Computed values

| Crystal | Symmetry | Case | Method | Result | experiment |
|---|---|---|---|---|---|
| ordered Si0.5Ge0.375Sn0.125 | P3m1 | phosphorus substitutional on germanium (P_Ge) (site 1 of 3), 1 in 12 | r²SCAN | density of states within about 0.4 eV of the Fermi level 0.154 states/eV per atom | - |
| SrAuSi3 | I4mm | palladium substitutional on gold (Pd_Au), 1 in 5 | GGA-PBEsol | density of states within about 0.4 eV of the Fermi level 0.284 states/eV per atom | - |
| Al2Cu | P2/m | (001)-oriented surface, 13.2 Å film | r²SCAN | work function 4.19 eV | - |
| ordered In0.75Ga0.25As | P-43m | - | GGA-PBE | lattice constant a 6.073 Å | - |
| YCu2 | Imma | (100)-oriented surface, 8.5 Å film | GGA-PBEsol | surface energy 1.51 J/m2 | - |
| alpha-SnO | P4/nmm | freestanding sheet, 1 layer | PBE+rVV10L | ionization energy 5.44 eV | SnO (P4/nmm): ionisation energy 4.65 eV (film, p-type, measured in air, photoelectron spectroscopy in air) |
| spinel CdIn2O4 | - | - | GGA-PBE | mean electron effective mass 0.15 m_e | - |
| InGaAlP3 | Cm | - | SevenNet-0+D3(BJ) (machine-learned potential) | lowest optical phonon at the zone centre (negative if imaginary) 74.79 cm⁻¹ | - |